reaction SiHC(CH3)(NCH3)2* → Me-amd* + SiH* on Co(0001), Me-amd: N,N'-dimethylacetamidinate | rev-vdW-DF2 (remark: the saddle has no imaginary mode on a rigid slab) | length of the breaking C-Si bond in the transition state: 2.31 Å | net Bader charge of the adsorbate at the transition state: -0.64 e | ΔZPE‡ (forward): -0.02 eV
reaction SiH3CH3* → CH3* + SiH3* on Ni/Si-terminated NiSi(111) precovered with 5.2 CH3 per nm², lateral cell area: 1.16 nm² | rev-vdW-DF2 (remark: the barrier may be too high, as the path starts above the reactants' lowest state; the layer rearranges into a higher form than its reference, and a lower one may exist) | length of the breaking C-Si bond in the transition state: 2.27 Å | imaginary frequency of the transition state (magnitude, rigid slab): 195 1/cm | net Bader charge of the adsorbate at the transition state: -0.30 e | ΔZPE‡ (forward): -0.02 eV